tetragonal Al4CoGe2La2 (I4/mmm)
functional: r²SCAN
theoretical bandgap: 0.00 eV